Calculated properties

| formula | case | theory | remark | result |
|---|---|---|---|---|
| H-terminated Si(001)-(2×1) with a subsurface Ge neighbour (one atom, just below the reaction site) | reaction PH3(g) + H* → PH2* + H2(g) (exchange with a surface group; the two bonds swap partners) at a surface Si atom, 2.36 nm² surface cell | transition-state theory on rev-vdW-DF2//r2SCAN+rVV10 | not checked against measurements | log10 of the rate of crossing the barrier in s⁻¹ (from the gas at 1 Torr, per free site, 400 °C) -10.7; log10 of the rate of crossing the barrier in s⁻¹ (from the gas at 1 Torr, per free site, 600 °C) -7.5; log10 of the rate of crossing the barrier in s⁻¹ (from the gas at 1 Torr, per free site, 800 °C) -5.5; log10 of the rate of crossing the barrier in s⁻¹ (from the gas at 1 Torr, per free site, 1000 °C) -4.0 |
| supported Ru3 cluster on SiO₂(101) in the α-cristobalite phase (NH₂ density 4.9 nm⁻²) | lowest-energy isomer identified, without surface reaction | r2SCAN+rVV10 | this method missed its lab check; may include a change of the surface itself; rests on an intact structure that is metastable against reacting with the surface; the surface is metastable, as it has a lower form | energy per atom relative to the bulk metal 3.77 eV; binding energy per atom against free atoms (positive if bound) 2.90 eV |